{"compound": "Ta2Te8ICl", "space_group": "C2", "method": "rev-vdW-DF2", "lattice constant a [Å]": 8.915, "lattice constant b [Å]": 13.28, "lattice constant c [Å]": 6.699, "density [g/cm³]": 6.946, "mean distance to the nearest neighbour [Å]": 2.881, "β of the conventional cell [°]": 111.4}